Simulation summary

Calculations on B-steps, running along a close-packed direction with triangular microfacets, on the (111) surface of Ni [Fm3̄m] (vicinal model: unreconstructed (553), single-height steps, terrace width = 9.2 Å) with r2SCAN+rVV10 on rescaled PBEsol geometries (remark: this method missed its lab check) yield an E_step per period along the step of 422 meV and a step energy per unit length of 172.1 meV/Å. With PBEsol, we obtain for the step along [001] on the (110) surface of Rh [Fm-3m] (unreconstructed, one layer high, from the vicinal (430) surface with terraces 9.3 Å wide) (remark: the same calculation in r2SCAN+rVV10 missed its lab check; not converged with the slab's thickness or the k-mesh) an E_step per period along the step of 289 meV and a step energy per unit length of 76.5 meV/Å. With PBEsol, we obtain for the open [11̄00] step on the (0001) surface of Ti [P6₃/mmc] (vicinal (112̄7), 5.1 Å terraces, step height 1 ML, no reconstruction, avg. of 2 alternating steps) (remark: the same calculation in r2SCAN+rVV10 missed its lab check) an E_step per period along the step of 560 meV and a step energy per unit length of 111.5 meV/Å.